Calculated properties

GaB₃As₃Sb (P3m1)
functional: EV93
harmonic mean of the directional hole effective masses: 0.249 mₑ